Relaxed structures from a DFT study of Ruddlesden-Popper Sr5Ti4O13 with 2 Ca for Sr in 2 formula units; lowest arrangement found, stress-free

They can include metastable forms, forms that only their symmetry keeps from distorting, and reference structures, such as a clean host or a free molecule. Many lattices were held, and may come from another functional. Learned potentials proposed many of the starting structures, and made any amorphous part.

A crystal, started in the Ruddlesden–Popper n = 4 structure (CaSr4Ti4O13), loosely relaxed in PBEsol with the lattice free:
{"group": "Pc", "cell": {"a": 17.871, "b": 5.5, "c": 5.494, "beta": 98.5}, "sites": [["Ca", "2a", 0.5744, 0.269, 0.7574], ["O", "2a", 0.1063, 0.0059, 0.8105], ["O", "2a", 0.1136, 0.4937, 0.3019], ["O", "2a", 0.22, 0.2406, 0.6098], ["O", "2a", 0.3297, 0.4993, 0.9127], ["O", "2a", 0.3299, 0.0017, 0.4105], ["O", "2a", 0.4426, 0.2421, 0.718], ["O", "2a", 0.5621, 0.3058, 0.3122], ["O", "2a", 0.6579, 0.0314, 0.0545], ["O", "2a", 0.6791, 0.4741, 0.625], ["O", "2a", 0.7795, 0.2141, 0.3969], ["O", "2a", 0.8835, 0.4921, 0.19], ["O", "2a", 0.8964, 0.0088, 0.713], ["O", "2a", 0.9998, 0.2733, 0.5028], ["Sr", "2a", 0.0002, 0.25, 0.0074], ["Sr", "2a", 0.2181, 0.2496, 0.1091], ["Sr", "2a", 0.4289, 0.2511, 0.2091], ["Sr", "2a", 0.7828, 0.251, 0.8977], ["Ti", "2a", 0.1101, 0.2514, 0.5593], ["Ti", "2a", 0.3323, 0.248, 0.6633], ["Ti", "2a", 0.6673, 0.2512, 0.322], ["Ti", "2a", 0.8893, 0.2484, 0.4511]]}

A crystal, started in the Ruddlesden–Popper n = 4 structure (2 Ca, 26 O, 8 Sr and 8 Ti atoms), loosely relaxed in PBEsol with the lattice free:
44
Lattice="3.8867 3.899 0.0009 3.8792 -3.8916 -0.0033 -1.9378 -1.9593 -17.6319" pbc="T T T"
Sr 0.022 -3.91 -17.623
O 1.814 -2.001 -17.618
O -1.754 -1.897 -17.617
Sr 0.028 -0.022 -17.622
O 3.915 -1.982 -15.868
Ti 1.969 -1.97 -15.667
O 2.012 0 -15.718
Ti 1.954 1.928 -15.669
O 1.937 -3.896 -15.627
O 0.032 -1.918 -15.497
Sr 0.023 -0.027 -13.769
Sr 3.908 -0.002 -13.783
O 5.632 -1.978 -13.732
O 2.195 -1.904 -13.734
O 0.033 -2.026 -12.048
O 2.059 -3.892 -11.81
Ti 1.966 -1.95 -11.75
Ti 5.828 -1.942 -11.749
O 1.891 0.004 -11.729
O 3.913 -1.857 -11.473
Ca 0.02 -0.157 -10.133
Ca 3.899 0.177 -10.135
O 1.608 -1.989 -9.894
O 2.342 1.98 -9.893
O 3.958 -3.791 -7.807
O 3.851 -0.087 -7.803
Sr 1.984 -1.931 -7.556
Sr 1.949 1.933 -7.555
Ti 0.021 -0.004 -5.856
Ti 3.914 -0.005 -5.857
O 5.848 0.005 -5.887
O 3.912 1.956 -5.884
O 3.901 -1.94 -5.733
O 1.966 0.01 -5.739
O 3.796 -3.954 -3.877
O 4.012 0.083 -3.874
Sr 1.966 -1.962 -3.84
Sr 1.973 1.939 -3.84
O 1.966 -0.037 -2.064
O 3.953 -1.936 -1.993
Ti 0.027 -0.02 -1.934
Ti 3.903 -0.013 -1.936
O 3.862 1.959 -1.865
O 5.85 0.061 -1.802

A crystal, started in the Ruddlesden–Popper n = 4 structure (CaSr4Ti4O13), loosely relaxed in PBEsol with the lattice free:
{"group": "P2_1", "cell": {"a": 5.51, "b": 5.49, "c": 17.837, "beta": 98.7}, "sites": [["Ca", "2a", 0.4831, 0.0227, 0.9258], ["O", "2a", 0.045, 0.7444, 0.6022], ["O", "2a", 0.0548, 0.245, 0.6044], ["O", "2a", 0.0826, 0.5115, 0.0615], ["O", "2a", 0.1106, 0.4898, 0.2798], ["O", "2a", 0.1626, 0.2559, 0.8351], ["O", "2a", 0.1838, 0.764, 0.842], ["O", "2a", 0.2808, 0.4995, 0.5], ["O", "2a", 0.3256, 0.5081, 0.7206], ["O", "2a", 0.3321, 0.2433, 0.1743], ["O", "2a", 0.3467, 0.7458, 0.1789], ["O", "2a", 0.4386, 0.7533, 0.382], ["O", "2a", 0.4478, 0.2534, 0.3838], ["O", "2a", 0.4982, 0.4732, 0.9431], ["Sr", "2a", 0.0419, 0.0037, 0.0718], ["Sr", "2a", 0.1427, 0.0023, 0.2823], ["Sr", "2a", 0.2502, 0.9998, 0.5002], ["Sr", "2a", 0.3596, 0.0033, 0.7187], ["Ti", "2a", 0.0802, 0.5073, 0.1683], ["Ti", "2a", 0.1947, 0.5012, 0.3903], ["Ti", "2a", 0.3052, 0.5033, 0.6114], ["Ti", "2a", 0.4196, 0.5077, 0.834]]}

A crystal, started in the Ruddlesden–Popper n = 4 structure (CaSr4Ti4O13), loosely relaxed in PBEsol with the lattice free:
{"group": "P-1", "cell": {"a": 5.493, "b": 5.508, "c": 17.843, "alpha": 98.67, "beta": 90.03, "gamma": 90.22}, "sites": [["Ca", "2i", 0.2757, 0.5168, 0.5745], ["O", "2i", 0.0079, 0.6689, 0.3257], ["O", "2i", 0.0086, 0.4543, 0.8863], ["O", "2i", 0.0105, 0.0391, 0.1006], ["O", "2i", 0.0149, 0.8152, 0.6578], ["O", "2i", 0.2344, 0.1118, 0.7798], ["O", "2i", 0.2369, 0.3265, 0.2204], ["O", "2i", 0.2575, 0.0826, 0.5616], ["O", "2i", 0.2634, 0.279, 0], ["O", "2i", 0.2748, 0.4979, 0.4427], ["O", "2i", 0.4898, 0.9389, 0.8934], ["O", "2i", 0.4916, 0.5672, 0.1196], ["O", "2i", 0.4933, 0.1613, 0.3345], ["O", "2i", 0.4947, 0.3475, 0.679], ["Sr", "2i", 0.2458, 0.8582, 0.2177], ["Sr", "2i", 0.2471, 0.9588, 0.4282], ["Sr", "2i", 0.2506, 0.7493, 0.9996], ["Sr", "2i", 0.2551, 0.6396, 0.7813], ["Ti", "2i", 0.2396, 0.4203, 0.3338], ["Ti", "2i", 0.2458, 0.3058, 0.1113], ["Ti", "2i", 0.2534, 0.1937, 0.8903], ["Ti", "2i", 0.2577, 0.0798, 0.6684]]}

A crystal, started in the Ruddlesden–Popper n = 4 structure (CaSr4Ti4O13), loosely relaxed in PBEsol with the lattice free:
{"group": "Cm", "cell": {"a": 5.507, "b": 35.268, "c": 5.497, "beta": 90.17}, "sites": [["Ca", "4b", 0.4838, 0.287, 0.5301], ["O", "2a", 0.033, 0.5, 0.5124], ["O", "2a", 0.4747, 0.5, 0.9831], ["O", "4b", 0.0349, 0.1101, 0.0128], ["O", "4b", 0.0484, 0.2786, 0.5085], ["O", "4b", 0.2362, 0.1712, 0.2675], ["O", "4b", 0.2433, 0.3369, 0.2425], ["O", "4b", 0.2497, 0.0534, 0.7434], ["O", "4b", 0.25, 0.4401, 0.7519], ["O", "4b", 0.2581, 0.4433, 0.2515], ["O", "4b", 0.2581, 0.0502, 0.2432], ["O", "4b", 0.2587, 0.3396, 0.7418], ["O", "4b", 0.2604, 0.1668, 0.7579], ["O", "4b", 0.4731, 0.2808, 0.9692], ["O", "4b", 0.4733, 0.1102, 0.4822], ["Sr", "2a", 0.0049, 0, 0.5018], ["Sr", "2a", 0.0054, 0.5, 0.0004], ["Sr", "4b", 0.0036, 0.1093, 0.5051], ["Sr", "4b", 0.0043, 0.3912, 0.0035], ["Sr", "4b", 0.0069, 0.286, 0.0063], ["Ti", "4b", 0.0003, 0.3333, 0.5098], ["Ti", "4b", 0.0005, 0.1659, 0.0131], ["Ti", "4b", 0.0039, 0.4446, 0.5041], ["Ti", "4b", 0.0048, 0.0551, 0.0048]]}

A crystal, started in the Ruddlesden–Popper n = 4 structure (CaSr4Ti4O13), relaxed in PBEsol with the lattice free:
{"group": "Cc", "cell": {"a": 35.297, "b": 5.506, "c": 5.494, "beta": 90.4}, "sites": [["Ca", "4a", 0.4632, 0.2679, 0.967], ["O", "4a", 0.0291, 0.273, 0.4934], ["O", "4a", 0.083, 0.0002, 0.7445], ["O", "4a", 0.0878, 0.4989, 0.2434], ["O", "4a", 0.1403, 0.2253, 0.4964], ["O", "4a", 0.1924, 0.4925, 0.7564], ["O", "4a", 0.1984, 0.0074, 0.2417], ["O", "4a", 0.2505, 0.2796, 0.5013], ["O", "4a", 0.3018, 0.0088, 0.7626], ["O", "4a", 0.3091, 0.492, 0.2461], ["O", "4a", 0.3607, 0.2115, 0.5051], ["O", "4a", 0.4106, 0.4757, 0.7814], ["O", "4a", 0.4219, 0.0298, 0.2247], ["O", "4a", 0.4694, 0.3099, 0.5293], ["Sr", "4a", 0.0358, 0.2538, 0.9922], ["Sr", "4a", 0.1412, 0.2495, 0.9989], ["Sr", "4a", 0.2503, 0.2501, 0.0008], ["Sr", "4a", 0.359, 0.251, 0.0019], ["Ti", "4a", 0.0842, 0.25, 0.4951], ["Ti", "4a", 0.1953, 0.2504, 0.5001], ["Ti", "4a", 0.3057, 0.2486, 0.5], ["Ti", "4a", 0.4168, 0.2516, 0.4852]]}

A crystal, started in the Ruddlesden–Popper n = 4 structure (CaSr4Ti4O13), relaxed in r2SCAN+rVV10 with the lattice free:
{"group": "Cc", "cell": {"a": 35.425, "b": 5.508, "c": 5.498, "beta": 90.32}, "sites": [["Ca", "4a", 0.4632, 0.2668, 0.972], ["O", "4a", 0.0292, 0.2678, 0.4944], ["O", "4a", 0.0838, 0.0001, 0.2449], ["O", "4a", 0.0874, 0.4994, 0.2445], ["O", "4a", 0.1404, 0.2313, 0.497], ["O", "4a", 0.1931, 0.4968, 0.752], ["O", "4a", 0.1977, 0.0031, 0.2458], ["O", "4a", 0.2504, 0.2739, 0.5005], ["O", "4a", 0.3023, 0.0066, 0.7591], ["O", "4a", 0.3084, 0.4939, 0.2467], ["O", "4a", 0.3605, 0.2164, 0.5036], ["O", "4a", 0.4111, 0.4771, 0.7788], ["O", "4a", 0.4211, 0.0277, 0.2263], ["O", "4a", 0.4693, 0.304, 0.5244], ["Sr", "4a", 0.0358, 0.2525, 0.9926], ["Sr", "4a", 0.1413, 0.2496, 0.9977], ["Sr", "4a", 0.2503, 0.2501, 0.0012], ["Sr", "4a", 0.3591, 0.251, 0.0026], ["Ti", "4a", 0.0844, 0.2501, 0.4949], ["Ti", "4a", 0.1953, 0.2505, 0.4995], ["Ti", "4a", 0.3056, 0.2486, 0.5016], ["Ti", "4a", 0.4166, 0.2514, 0.4877]]}

A crystal, started in the Ruddlesden–Popper n = 4 structure (CaSr4Ti4O13), relaxed in LDA with the lattice free:
{"group": "Cc", "cell": {"a": 34.954, "b": 5.457, "c": 5.44, "beta": 90.45}, "sites": [["Ca", "4a", 0.4632, 0.2679, 0.967], ["O", "4a", 0.0288, 0.2743, 0.4931], ["O", "4a", 0.0828, 0.0003, 0.7444], ["O", "4a", 0.088, 0.4988, 0.2432], ["O", "4a", 0.1402, 0.2231, 0.4962], ["O", "4a", 0.1921, 0.4908, 0.7582], ["O", "4a", 0.1986, 0.009, 0.2402], ["O", "4a", 0.2505, 0.2821, 0.501], ["O", "4a", 0.3015, 0.0092, 0.7625], ["O", "4a", 0.3094, 0.4917, 0.2452], ["O", "4a", 0.3608, 0.2095, 0.5045], ["O", "4a", 0.4104, 0.4757, 0.7795], ["O", "4a", 0.4222, 0.0297, 0.2229], ["O", "4a", 0.4695, 0.3124, 0.5301], ["Sr", "4a", 0.0357, 0.254, 0.9918], ["Sr", "4a", 0.1411, 0.2496, 0.9994], ["Sr", "4a", 0.2503, 0.2499, 0.0014], ["Sr", "4a", 0.3592, 0.2513, 0.0032], ["Ti", "4a", 0.0841, 0.2499, 0.495], ["Ti", "4a", 0.1952, 0.2504, 0.5004], ["Ti", "4a", 0.3058, 0.2488, 0.5019], ["Ti", "4a", 0.4168, 0.2513, 0.4866]]}
